Calculated properties

- BiBa3As (Cmcm): DFT-r2SCAN ion-clamped dielectric constant (r²SCAN) 8.67
- BiMn2Sb (Pnma), double counting: fixed, kelvin: 600: r2SCAN+DMFT at 600 K with a fixed double counting, paramagnetic energy gap from paramagnetic DMFT 0.0 eV, largest long-lived local moment along one axis in paramagnetic DMFT 3.49 Bohr magnetons, largest instantaneous local magnetic moment along one axis from DMFT 3.66 Bohr magnetons
- ZnTiN2 (zinc titanium nitride) (Cc): DFT-r2SCAN formation enthalpy -1.06 eV atom⁻¹
- β-V2N (P-31m): DFT-r2SCAN formation enthalpy -1.09 eV atom⁻¹; vs observed: formation enthalpy -264.5 kJ/mol (298 K)
- Ru2MnO6 (100) (P42/mnm): DFT-r2SCAN surface energy σ 1.58 J/m2
- Au5MoP4 (P21/m), non-spin-polarized: r2SCAN+rVV10 volume 18.5 Å³ per atom
- Cs2C2 (caesium acetylide) (P-62m): DFT-r2SCAN density 3.77 g cm⁻³, formation energy with respect to competing phases 237 meV atom⁻¹, cohesive energy 3.96 eV atom⁻¹
- Ru2Fe2Na2O9 (P-3c1): DFT-r2SCAN highest magnetic moment on any atom 3.66 Bohr magnetons, magnetic polarization J 0.00 T, min(E_non-FM) − EFM -333 meV per magnetic atom
- KAuO2 (potassium aurate(III)) (Cmcm): DFT-HSE06 calculated band-gap energy 3.23 eV
- BaZrWN4 (R-3): DFT-r2SCAN volume 18.1 Å³ per atom
- CuNi7 (Fm-3m): DFT-r2SCAN formation enthalpy 0.03 eV atom⁻¹
- BaCo4N2 (P-1): DFT-r2SCAN formation enthalpy -0.07 eV atom⁻¹